WSiC2 (P-4m2); DFT-r2SCAN; DOS within ~0.2 eV of E_F 0.661 states/eV per atom; average electron speed at the Fermi level 4.155 10⁵ m/s
ordered Ta0.5Nb0.5N (Imm2, orthorhombic); MACE-MPA-0+D3(BJ) (machine-learned potential); volume 10.7 Å³/atom
stannite HgCu2GeS4 (I-42m, tetragonal); DFT (LDA); lowest optical-branch frequency at the BZ center (negative for an imaginary mode) 45.21 cm-1
zincblende zinc telluride, (001) biaxial strain, ε = +1%; DFT-PBE (remark: doubtful); average electronic part of the relative permittivity 9.127; directionally averaged long-wavelength refractive index 3.021 [experimental value: unstrained ZnTe (cubic, F-43m): electronic permittivity = 7.3 (300 K); unstrained ZnTe (zincblende, F-43m): refractive index = 2.72 (at 2870 nm)]